Computed values

gas-phase reaction NH2I → NH2 + I; ωB97M-V//PBE0-D3(BJ) (remark: not checked against measurements); bond-breaking enthalpy at 298 K: 173.7 kJ/mol; ΔG_r at 298 K and 1 bar: 139 kJ/mol; ΔG_r at 500 K and 1 bar: 115 kJ/mol; ΔG_r at 700 K and 1 bar: 91 kJ/mol
melt-quenched amorphous InGaZnO4 (quench rate 270 K/ps), O atom (bonded to 1 In, 1 Ga and 1 Zn at 1.82 to 2.06 Å), defect-free quenched configuration #3; r2SCAN with semicore states (remark: such values missed their lab check; a learned potential made the glass); electric quadrupole coupling constant C_Q of the O-17 nucleus: -4.87 MHz
diamond cubic Si in Fd-3m, interstitial Zr, charge +1, spin 3/2, about Td symmetry, nucleus: Si with 4 Si at 2.35 to 2.36 Å, 8.06 Å from the atom with the most spin, mean of 24 alike; DFT-HSE06 (remark: the isotropic part lacks core polarization); ²⁹Si HFC A_xx (principal value of smallest magnitude): -1.99 MHz; ²⁹Si principal hyperfine coupling constant (intermediate in magnitude): -2.02 MHz; largest-magnitude principal value of the ²⁹Si hyperfine tensor: -2.21 MHz
fcc-Rh(111)/hcp-Ru(0001)/fcc-Rh(111) with a 4-atomic-layer Ru film, listed from the bottom up, strained by up to 0.4%, close-packed rows parallel, the two leads twinned; DFT-r2SCAN (remark: this method missed its lab check; an idealized interface; it has moments that may be an artifact); work of adhesion W_ad at the Ru/upper Rh interface: 5.09 J m⁻²